At the BEEF-vdW level, NOSb (No. 9) (under biaxial strain of -0.5% in the (001) plane) shows a lowest optical-branch frequency at the BZ center (negative for an imaginary mode) of 127.8 cm^-1.
According to r²SCAN, TlLiCa3O4 (Cm) has a lowest optical-branch frequency at the BZ center (negative for an imaginary mode) of 36.94 cm^-1, an average high-frequency dielectric constant of 4.161 and a directionally averaged long-wavelength refractive index of 2.040.
According to r²SCAN, AlGa2NSb2 (No. 44) has a lowest optical-branch frequency at the BZ center (negative for an imaginary mode) of 50.73 cm^-1.
According to HSE06, Ga2Sc3Zn (No. 123) has a lowest optical-branch frequency at the BZ center (negative for an imaginary mode) of 106.7 cm^-1.
According to PET-OMAD-S (machine-learned potential), full-Heusler HfInPd2 has a lowest optical-branch frequency at the BZ center (negative for an imaginary mode) of 91.34 cm^-1.
At the SevenNet-l3i5 (machine-learned potential) level, AlCoIrZr (No. 216) shows a lowest optical-branch frequency at the BZ center (negative for an imaginary mode) of -46.98 cm^-1.
According to r²SCAN, CaGe4O9 (No. 5) (under biaxial strain of -0.5% in the (010) plane) has a lowest optical-branch frequency at the BZ center (negative for an imaginary mode) of 102.7 cm^-1, an average high-frequency dielectric constant of 3.272 and a directionally averaged long-wavelength refractive index of 1.809.
At the HSE06 level, Pt2CuGa (P4/mmm) shows a lowest optical-branch frequency at the BZ center (negative for an imaginary mode) of 93.68 cm^-1.
According to PBEsol, SnSi6C (P-42m) has a lowest optical-branch frequency at the BZ center (negative for an imaginary mode) of 62.18 cm^-1.
According to GAM, CaGe2MgPd2 (No. 164) has a lowest optical-branch frequency at the BZ center (negative for an imaginary mode) of 84.13 cm^-1.
According to LDA, PbTe (lead(II) telluride) (No. 194) (+0.8% [11-20] uniaxial strain) (remark: doubtful: the smearing may have much effect on the result) has a lowest optical-branch frequency at the BZ center (negative for an imaginary mode) of 45.05 cm^-1.
According to MACE-MPA-0 (machine-learned potential), AgCoNi (No. 44) (in the CoNiCu lattice) has a lowest optical-branch frequency at the BZ center (negative for an imaginary mode) of 175.3 cm^-1.
According to rVV10, HfMo3S5Te3 (P3m1) has a lowest optical-branch frequency at the BZ center (negative for an imaginary mode) of 14.28 cm^-1.
At the r²SCAN level, As2BIn4PSb2 (No. 8) (under biaxial strain of -0.8% in the (001) plane) shows a lowest optical-branch frequency at the BZ center (negative for an imaginary mode) of 36.83 cm^-1.
According to PET-OMAD-S (machine-learned potential), NbZn2Al3 (P4/mmm) has a lowest optical-branch frequency at the BZ center (negative for an imaginary mode) of 29.07 cm^-1.
According to PBEsol, FePdPt2 (No. 123) (remark: not the ground state) has a lowest optical-branch frequency at the BZ center (negative for an imaginary mode) of 80.12 cm^-1.